{"compound": "A15 Nb3Sn", "space_group": "Pm-3n", "system": "(111) slab", "method": "r2SCAN", "γ_surf [J m-2]": 2.06}
{"compound": "YCu4Si2", "space_group": "Cmmm", "system": "(041) slab", "method": "r2SCAN", "γ_surf [J m-2]": 1.41}
{"compound": "Be2SiO4", "space_group": "R-3", "system": "(11-20) slab", "method": "r2SCAN", "γ_surf [J m-2]": 1.79}
{"compound": "Fe4Zn", "space_group": "R-3m", "system": "(01-18) surface", "method": "r2SCAN", "γ_surf [J m-2]": 2.26}